compound & case & functional & remark & (+4/+3) charge transition level above the VBM of 4H-SiC [eV] & (+4/+2) charge transition level above the VBM of 4H-SiC [eV] & (+3/+2) charge transition level above the VBM of 4H-SiC [eV] \\
\hline
O vacancy with added 2 H near the interface of nitrided SiO2 on the polar faces of 4H-SiC & 0.9 Å into the amorphous SiO2 from interface 1, the Si face, (0001), of 4H-SiC against nitrided SiO2 & HSE06 hybrid DFT & one site in one model; one charge is only metastable; the passivant doesn't stay bonded at the defect; this method missed its lab check & -0.20 & -1.33 & -2.45 \\